Computed values

compound; symmetry; case; theory; remark; surface energy [J/m²]
CoCrAs2; Pmn21; (100) surface, 3.5 Å film; HSE06; doubtful: it includes the strain energy of another functional's geometry; 0.83
Cs2Pt3Te4; #69; (110)-oriented surface, d_slab = 9.0 Å; PET-OMAD-S+D3(BJ) (machine-learned potential); -; 0.95
RaSb2O6; P-31m; (10-11) surface, 11.0 Å film; r2SCAN+D4; -; 0.93
In5AsSb4; #8; (010)-oriented surface, d_slab = 6.8 Å; GGA-PBEsol; -; 0.47